LaRuGe (space group I4/mmm) was studied in r²SCAN, where its size of the Ru NMR quadrupolar coupling C_Q equals 32.3 MHz, its highest ν_NQR(Ru) equals 9.70 MHz, its principal component of the electric field gradient at the germanium site equals 3.47 ×10²¹ V/m², its quadrupole asymmetry parameter for germanium equals 0.00, its size of the Ge NMR quadrupolar coupling C_Q equals 16.5 MHz and its highest ν_NQR(Ge) equals 2.74 MHz.
Within r²SCAN, Ag4AuCa5 (space group P4/mmm) is found to have a spectral reflectance R(λ) at 450 nm of 51 %, a spectral reflectance R(λ) at 550 nm of 63 %, a spectral reflectance R(λ) at 633 nm of 68 % and a spectral reflectance R(λ) at 650 nm of 66 %.